Simulation summary

cubic Ir in #225, bound vacancy–argon pair, p(Ar) = 1 bar, vacancies in thermal equilibrium, compound formation neglected; DFT (r2SCAN) (remark: not checked against measurements); log₁₀ c_eq (dissolved Ar atoms per host atom, T = 100 °C): -122.1; log₁₀ c_eq (dissolved Ar atoms per host atom, T = 400 °C): -70.6; log₁₀ c_eq (dissolved Ar atoms per host atom, T = 800 °C): -46.7
RuSi in Pm-3m, interstitial Ar, Ar takes a site of Si and pushes that atom out, under 1 bar of Ar, if no compound forms; RPBE on rescaled r2SCAN geometries (remark: not checked against measurements; the small cell strains the interstitial, raising its energy); log₁₀ c_eq (dissolved Ar atoms per host atom, T = 100 °C): -182.4; log₁₀ c_eq (dissolved Ar atoms per host atom, T = 400 °C): -103.8; log₁₀ c_eq (dissolved Ar atoms per host atom, T = 800 °C): -67.3